Calculated properties

We ran r²SCAN+rVV10 on the reaction [C6H6N]* + InMe3 → Me* + [C6H6N]InMe2 (InMe3 = trimethylindium) at a full inhibitor layer of aniline (bound by aniline + OH* → C6H6N* + H2O; 4.2 per nm²) on amorphous HfO2 with 6.7 OH per nm² (1.19 nm² cell) (remark: one patch of a glass that a learned potential made) and found that its atoms-in-molecules (AIM) charge of the reacting Hf atom at the transition state is 2.62 e, its atoms-in-molecules (AIM) charge of the reacting N atom at the transition state is -1.28 e, its atoms-in-molecules (AIM) charge of the reacting In atom at the transition state is 1.35 e and its atoms-in-molecules (AIM) charge of the reacting C atom at the transition state is -0.45 e.
When the reaction Ru(EtCp)(NC4H4) → C11H12NRu* + H* (by C-H scission, on the surface's metal atoms; Ru(EtCp)(NC4H4) = (ethylcyclopentadienyl)(pyrrolyl)ruthenium) at a full inhibitor layer of butanethiol (bound by BuSH → C4H9S* + ½ H2; 5.6 per nm²), less one molecule per cell, on clean (100) surface of TiN (in-plane cell area 1.78 nm²) is calculated with r²SCAN+rVV10 (remark: not checked against measurements; from a constrained structure, not a true saddle; the reference layer relaxed to a lower form), the transition-state energy referenced to the reactants at infinite separation is 4.04 eV, the activation barrier from the adsorbed state is 4.60 eV and the ΔE‡ shift of the TS level by the inhibitor (inhibited − uninhibited, best site on each) is 4.57 eV.